DFT results

Nb2HgO6 (C2/m)
functional: r²SCAN, of the electrons alone
optical anisotropy Δn: 0.092
index of refraction (n): 2.191

CdPtMg2 (Fm-3m)
functional: r²SCAN, from the optical spectrum
ħω_p (Drude): 7.79 eV

IBr3Cl2 (C2/c)
functional: rev-vdW-DF2
magnetic moment: 0.0 Bohr magnetons per atom

ZnCN2 (zinc carbodiimide) (I-42d)
functional: a calculation of effective masses (r²SCAN on HSE06's structure, without spin-orbit coupling)
⟨m_h*⟩: 2.31 m0
m*_DOS,e: 0.79 m0
m*_e along the lightest axis: 0.77 m0
effective electron mass m_n* in the direction of largest mass: 0.84 m0
CB to CB+1 separation ΔE at the CBM k-point: 1.06 eV
density of states effective mass of holes m_dh: 8.72 m0

Mo2ScB6 (C2/m)
functional: DFT (PBEsol)
volume: 9 Å^3/atom

orthorhombic distrontium silicide
functional: DFT (r2SCAN)
magnetic moment: 0.0 Bohr magnetons per atom

NaVO3·H2O (P1)
functional: r²SCAN+rVV10
volume: 10 Å^3/atom

AlNaGeO4 (P63)
functional: DFT (r2SCAN)
high-frequency dielectric constant: 2.61